1. Zn at the (21-31) twin boundary in hcp Ru, one solute atom per 0.93 nm²: RPBE (remark: only its sign in r2SCAN was checked against measurements) Rice-Wang embrittlement energy per solute atom, signed negative for embrittlers and positive for cohesion enhancers, solute at its lowest-energy site on either fracture surface -1.24 eV
2. monoclinic HfO2, pair made of substitutional tin on the hafnium site and substitutional strontium on the hafnium site, charge -1, spin 1/2, about C1 symmetry, nucleus: Hf with 7 O at 2.03 to 2.29 Å, 2.14 Å from the atom with the most spin: DD-PBE0 on HSE06 geometries (remark: this charge is never the stable one; the isotropic part lacks core polarization) isotropic component of the ¹⁷⁷Hf hyperfine tensor -5.69 MHz, ¹⁷⁷Hf dipolar HFC A_dip (A∥ = A_iso + 2A_dip) 1.39 MHz